| crystal | case | functional | remark | result |
|---|---|---|---|---|
| O-deficient site (V_O) with 2 H added, close to the a-HfO₂/a-InGaZn₄O₇ interface | 1.8 Å from interface 1 on the amorphous InGaZn₄O₇ side | DFT-r2SCAN | one site in one model; one charge is only metastable; its depth differs with its charge; the same calculation in HSE06 missed its lab check | transition level above valence band of amorphous InGaZn4O7 (+2/+1) 2.77 eV |
| interstitial H near the interface of amorphous Al2O3 on amorphous InGaZn4O7 | 1.2 Å into the amorphous InGaZn4O7 from interface 1, bonded to 1 O at charge +1, bonded to 1 In at charge -1 | TASK | one site in one model; one charge is only metastable; the glass itself may hold the carrier; its depth differs with its charge; the same calculation in HSE06 missed its lab check | transition level above valence band of amorphous InGaZn4O7 (+1/-1) 2.57 eV |